Within r2SCAN, YSc2Ag6 in C2/m is found to have an average interband ε₂ between 800 and 2500 nm of 31. MgZr3N in C2/m was studied in r2SCAN, where its average interband ε₂ between 800 and 2500 nm equals 33. CeOs2B2 in Fddd was studied in r2SCAN, where its average interband ε₂ between 800 and 2500 nm equals 26. SrMgAuGa2 in Imm2 was studied in r2SCAN, where its average interband ε₂ between 800 and 2500 nm equals 20. Within r2SCAN, Zr2AgIn5 in Pbam is found to have an average interband ε₂ between 800 and 2500 nm of 21. TiIrCu in Cmcm was studied in r2SCAN, where its average interband ε₂ between 800 and 2500 nm equals 40. LaRhTl in P-62m was studied in r2SCAN, where its average interband ε₂ between 800 and 2500 nm equals 38. Within r2SCAN, Pd4Cu4Au3 in Immm is found to have an average interband ε₂ between 800 and 2500 nm of 26. Pd2Al5 in C2/c was studied in r2SCAN, where its average interband ε₂ between 800 and 2500 nm equals 32. Within r2SCAN, Nb14S5 in Pnma is found to have an average interband ε₂ between 800 and 2500 nm of 61. Y2AuSi in Amm2 was studied in r2SCAN, where its average interband ε₂ between 800 and 2500 nm equals 22. Within r2SCAN, MoPdPt6 in P4/mmm is found to have an average interband ε₂ between 800 and 2500 nm of 90. TaPd3Au2 in Cmmm was studied in r2SCAN, where its average interband ε₂ between 800 and 2500 nm equals 36. Within r2SCAN, Sc3Cu4Ge2Si2 in Immm is found to have an average interband ε₂ between 800 and 2500 nm of 22. Within r2SCAN, Zr4Au2In5 in P2/m is found to have an average interband ε₂ between 800 and 2500 nm of 35. Within r2SCAN, Hf2PdSi2 in Immm is found to have an average interband ε₂ between 800 and 2500 nm of 24. La2Ni4AgSi3 in P-4m2 was studied in r2SCAN, where its average interband ε₂ between 800 and 2500 nm equals 29. Within r2SCAN, CaPdSn2 in P21/m is found to have an average interband ε₂ between 800 and 2500 nm of 21. La2YScBi4 in P2/m was studied in r²SCAN+rVV10, where its average interband ε₂ between 800 and 2500 nm equals 11. Within r2SCAN, Zr3BS2 in C2/m is found to have an average interband ε₂ between 800 and 2500 nm of 32. LaCuAgSn2 in I-4m2 was studied in r2SCAN, where its average interband ε₂ between 800 and 2500 nm equals 27. Within r2SCAN, HfRh2 in Pnma is found to have an average interband ε₂ between 800 and 2500 nm of 46. uranium monobismuthide (UBi) in R-3m was studied in r²SCAN+rVV10, where its average interband ε₂ between 800 and 2500 nm equals 15. Within r2SCAN, MgPd14Sb in P4/mmm is found to have an average interband ε₂ between 800 and 2500 nm of 53.